## tetragonal rutile tin dioxide, Ni_i, charge +2, 2 unpaired electrons, no free-carrier scattering, averaged over directions
HSE06 (partly with r²SCAN force constants) + T-matrix and Boltzmann transport results
remark: the same calculation in r2SCAN missed its lab check on dopants that give free carriers; the defect's scattering is probably a little low; leaves out scattering by the defect's spin or reorientation
lattice thermal conductivity at 300 K for a defect concentration of 1 × 10¹⁷ cm⁻³: 47.7 W m-1 K-1
κ_L at 300 K with 1 × 10¹⁸ defects/cm³: 47.4 W m-1 K-1
phononic thermal conductivity at 300 K with 1 × 10¹⁹ defects per cubic centimetre: 45.2 W m-1 K-1
300 K lattice thermal conductivity at a defect density of 1E20 cm-3: 33.2 W m-1 K-1
300 K lattice thermal conductivity at a defect density of 1E21 cm-3: 15.1 W m-1 K-1

## m-hafnia, Se_O, threefold O site, neutral, Se relaxed off the site, 1e20 defects/cm³, averaged over directions
r²SCAN + T-matrix and Boltzmann transport results
remark: this method missed its lab check; the host's anharmonic force constants fit less well than usual
phonon thermal conductivity at 300 K with the defect's mass mismatch but unchanged force constants: 12.5 W m-1 K-1
phonon thermal conductivity at 300 K with defect-induced force-constant changes but no mass difference: 10.5 W m-1 K-1

## zinc-blende AlAs (F-43m), Ni on Al's site, neutral, 3 unpaired electrons, 1e20 defects/cm³
PBEsol (partly with r²SCAN force constants) + T-matrix and Boltzmann transport results
remark: the same calculation in r2SCAN missed its lab check; leaves out scattering by the defect's spin or reorientation
phonon thermal conductivity at 300 K with the defect's mass mismatch but unchanged force constants: 57.3 W m-1 K-1
phonon thermal conductivity at 300 K with defect-induced force-constant changes but no mass difference: 54.3 W m-1 K-1

## indium gallium zinc oxide (R3m), Ag_In, ordered model, neutral, 2 unpaired electrons, averaged over directions
PBEsol (partly with r²SCAN force constants) + T-matrix and Boltzmann transport results
remark: the same calculation in r2SCAN missed its lab check; leaves out scattering by the defect's spin or reorientation; the change in the bonds probably reaches beyond the atoms calculated; the real, disordered material conducts heat much less well
lattice thermal conductivity at 300 K for a defect concentration of 1 × 10¹⁷ cm⁻³: 22.7 W m-1 K-1
κ_L at 300 K with 1 × 10¹⁸ defects/cm³: 22.7 W m-1 K-1
phononic thermal conductivity at 300 K with 1 × 10¹⁹ defects per cubic centimetre: 22.6 W m-1 K-1
300 K lattice thermal conductivity at a defect density of 1E20 cm-3: 21.7 W m-1 K-1
300 K lattice thermal conductivity at a defect density of 1E21 cm-3: 17.1 W m-1 K-1

## C (Fd-3m), Cr on C's site, charge -1, 1 unpaired electron, no free-carrier scattering, 1e20 defects/cm³
HSE06 (partly with r²SCAN force constants) + T-matrix and Boltzmann transport results
remark: the same calculation in r2SCAN missed its lab check on dopants that give free carriers; leaves out scattering by the defect's spin or reorientation; rough, as its electronic state depends on the k-points
phonon thermal conductivity at 300 K with the defect's mass mismatch but unchanged force constants: 778 W m-1 K-1
phonon thermal conductivity at 300 K with defect-induced force-constant changes but no mass difference: 915 W m-1 K-1

## 4H-silicon carbide, La_C, 4H polytype, hexagonal (h) C site, charge +2, 1 unpaired electron, La relaxed off the site, no free-carrier scattering, 1e20 defects/cm³, averaged over directions
HSE06 (partly with r²SCAN force constants) + T-matrix and Boltzmann transport results
remark: the same calculation in r2SCAN missed its lab check on dopants that give free carriers; the defect's scattering is probably a little low; leaves out scattering by the defect's spin or reorientation; from a small supercell, whose images affect the defect strongly
phonon thermal conductivity at 300 K with defect-induced force-constant changes but no mass difference: 201 W m-1 K-1

## diamond-cubic germanium, Nb_Ge, charge +1, Nb relaxed off the site, like an interstitial beside a vacancy, no free-carrier scattering
HSE06 (partly with r²SCAN force constants) + T-matrix and Boltzmann transport results
remark: the same calculation in r2SCAN missed its lab check on dopants that give free carriers; rough, as its electronic state depends on the k-points; the force constants are rough
lattice thermal conductivity at 300 K for a defect concentration of 1 × 10¹⁷ cm⁻³: 66.4 W m-1 K-1
κ_L at 300 K with 1 × 10¹⁸ defects/cm³: 65.1 W m-1 K-1
phononic thermal conductivity at 300 K with 1 × 10¹⁹ defects per cubic centimetre: 56.3 W m-1 K-1
300 K lattice thermal conductivity at a defect density of 1E20 cm-3: 32.7 W m-1 K-1

## c-silicon, Ru_i, neutral, 2 unpaired electrons, 1e20 defects/cm³
HSE06 (partly with r²SCAN force constants) + T-matrix and Boltzmann transport results
remark: the same calculation in r2SCAN missed its lab check; leaves out scattering by the defect's spin or reorientation; from a small supercell, whose images affect the defect strongly
phonon thermal conductivity at 300 K including only the defect's force-constant perturbation and not its mass: 137 W m-1 K-1

## β-Si3N4 (P63/m), Ga on Si's site, neutral, 1 unpaired electron, averaged over directions
HSE06 (partly with r²SCAN force constants) + T-matrix and Boltzmann transport results
remark: the same calculation in r2SCAN missed its lab check; leaves out scattering by the defect's spin or reorientation; may not be converged in the phonon mesh; this method makes the pure crystal's conductivity far too high
lattice thermal conductivity at 300 K for a defect concentration of 1 × 10¹⁷ cm⁻³: 204 W m-1 K-1
κ_L at 300 K with 1 × 10¹⁸ defects/cm³: 198 W m-1 K-1
phononic thermal conductivity at 300 K with 1 × 10¹⁹ defects per cubic centimetre: 160 W m-1 K-1
300 K lattice thermal conductivity at a defect density of 1E20 cm-3: 80.5 W m-1 K-1
300 K lattice thermal conductivity at a defect density of 1E21 cm-3: 31.6 W m-1 K-1

## zinc-blende gallium arsenide, Ni_Ga, neutral, 3 unpaired electrons, 1e20 defects/cm³
HSE06 (partly with r²SCAN force constants) + T-matrix and Boltzmann transport results
remark: the same calculation in r2SCAN missed its lab check; leaves out scattering by the defect's spin or reorientation; from a small supercell, whose images affect the defect strongly
lattice contribution to thermal conductivity at 300 K including boundary scattering with L_b = 20 nm: 6.21 W m-1 K-1
lattice contribution to thermal conductivity at 300 K including boundary scattering with L_b = 100 nm: 12.5 W m-1 K-1
lattice contribution to thermal conductivity at 300 K including boundary scattering with L_b = 1000 nm: 21.0 W m-1 K-1

## wurtzite gallium nitride, Fe_i, charge +3, 5 unpaired electrons, no free-carrier scattering, 1e20 defects/cm³
PBEsol (partly with r²SCAN force constants) + T-matrix and Boltzmann transport results
remark: the same calculation in r2SCAN missed its lab check on dopants that give free carriers; the defect's scattering is probably a little low; leaves out scattering by the defect's spin or reorientation
κ_lat perpendicular to c at 300 K: 98.8 W m-1 K-1
lattice thermal conductivity along the c axis at 300 K: 87.7 W m-1 K-1

## alpha-Al2O3 (R-3c), V on Al's site, charge +2, no free-carrier scattering, 1e20 defects/cm³, averaged over directions
r²SCAN + T-matrix and Boltzmann transport results
remark: this method missed its lab check on dopants that give free carriers
phonon thermal conductivity at 300 K with the defect's mass mismatch but unchanged force constants: 37.2 W m-1 K-1

## cubic BAs (F-43m), interstitial P, charge +1, no free-carrier scattering
r²SCAN + T-matrix and Boltzmann transport results
remark: this method missed its lab check on dopants that give free carriers; rough, as it's largely extrapolated to long waves
300 K lattice thermal conductivity at a defect density of 1E21 cm-3: 18.8 W m-1 K-1

## wurtzite zinc oxide (P6_3mc), Mn_Zn, charge +1, 4 unpaired electrons, no free-carrier scattering, 1e20 defects/cm³
r²SCAN + T-matrix and Boltzmann transport results
remark: this method missed its lab check on dopants that give free carriers; the defect's scattering is probably a little low; leaves out scattering by the defect's spin or reorientation
κ_lat perpendicular to c at 300 K: 35.7 W m-1 K-1
lattice thermal conductivity along the c axis at 300 K: 37.6 W m-1 K-1

## corundum-type gallium(III) oxide, Cl_O, charge +1, no free-carrier scattering, 1e20 defects/cm³
PBEsol (partly with r²SCAN force constants) + T-matrix and Boltzmann transport results
remark: the same calculation in r2SCAN missed its lab check on dopants that give free carriers; the defect's scattering is probably a little low
κ_lat perpendicular to c at 300 K: 13.7 W m-1 K-1
lattice thermal conductivity along the c axis at 300 K: 14.2 W m-1 K-1

## zinc-blende aluminum antimonide, Zr_Al, charge +1, no free-carrier scattering, 1e20 defects/cm³
PBEsol (partly with r²SCAN force constants) + T-matrix and Boltzmann transport results
remark: the same calculation in r2SCAN missed its lab check on dopants that give free carriers; the defect's scattering is probably a little low
phonon thermal conductivity at 300 K with defect-induced force-constant changes but no mass difference: 17.0 W m-1 K-1